DFT results

According to HSE06 on r2SCAN geometries, an In atom (bonded to 4 O; 3.33 Å from the defect) at interstitial H (charge +1; as a hydroxyl; nearest metals In at 2.8 Å, In at 2.8 Å, Ga at 2.8 Å, In at 2.9 Å and Ga at 2.9 Å) in amorphous InGaZnO4 of low density (4.75 g/cm³) (remark: such values missed their lab check, which had only other elements; a learned potential made the glass) has a quadrupole coupling C_Q of ¹¹⁵In of -119 MHz.

At the PBEsol ΔSCF on r2SCAN+rVV10 geometries level, a C atom (in a molecule with no bond to the surface; bonded to 3 H and N; one of 2 alike) of intact adsorbed SiMe3(NMe2) on amorphous SiO2 with 4.1 OH per nm² (coverage 0.69 per nm²) (remark: its lab check passed, but had no case like this; one small patch, and a learned potential made the glass; the surface is metastable, as it has a lower form) shows a core-level C 1s binding energy (from the vacuum level of the adsorbate-free surface, calibrated to one measured line) of 291.28 eV.